DFT results

r²SCAN predicts that an Au2Cu(001) slab (I4/mmm) (21.9 Å film) has an average DOS within approximately ±0.2 eV of the Fermi level of 0.245 states/eV per atom.

PBEsol predicts that the neutral bromine vacancy (VBr) in BaO6Br2 (C2/c) (36-atom cell, from the pure elements) has a defect formation enthalpy ΔHf of 1.23 eV.

HISS predicts that a (101) film of Sr2Ag2In (about 9 Å thick (on the ordered crystal's own axes), with Ca for the outermost Sr) has a calculated electronic band gap of 0.00 eV.

DD-RSH-CAM gives a tellurium atom occupying a sulfur lattice site (TeS) (next to 2 S) in KTlS3 (Cc) (1 in 18) a calculated largest energy gap near the Fermi level of 1.766 eV and a calculated HOMO-LUMO gap of 1.766 eV.

r²SCAN predicts that a neutral La vacancy (next to 4 La and 12 Rh) in SrLa3Rh8 (R3m) (36-atom cell) has a mean outward displacement of first-shell atoms from the defect site of -0.084 Å and a maximum displacement of a host atom from its unrelaxed position of 0.589 Å.

PBEsol predicts that a manganese atom occupying a molybdenum lattice site (MnMo) (site 2 of 3) in TiMo3Ga2C2 (P3m1) (1 in 12) has a lattice constant a of 3.022 Å, a c-axis lattice parameter of 13.06 Å, an average bond length at the dopant site (3 nearest neighbors) of 1.995 Å and a change in average atomic volume of -0.649 %.

HSE06 gives RbLiCdTe2 (I-4m2) (remark: doubtful) a hole eff. mass (directional harmonic avg.) of 0.548 m_0.

PET-OMat-S (machine-learned potential) predicts that ScMnRuSi2 (I-4m2) has an elastic stiffness coefficient c44 of 66.70 GPa, a Hill-averaged Poisson ratio of 0.313, a polycrystalline longitudinal sound velocity of 6.435 km s⁻¹, a transverse sound velocity vt of the polycrystalline aggregate of 3.359 km s⁻¹ and an elastic-constant Debye temperature TD of 449.4 K.

r²SCAN predicts that Nb2WSi2 (P4/mbm) has a calculated electronic band gap of 0.00 eV.

DD-r²SCANH gives a cobalt atom occupying a tantalum lattice site (CoTa) in GdTaO4 (P2/c) (1 in 4) (remark: doubtful) a calculated largest energy gap near the Fermi level of 2.576 eV.

LDA predicts that the (10-11) surface of Ru2IrO6 (P-3m1) (11.2 Å film) has an average DOS within approximately ±0.2 eV of the Fermi level of 0.378 states/eV per atom.

GFN1-xTB (tight binding) predicts that AgCu2I4 (C2) has a cell volume per atom of 32.8 A^3/atom.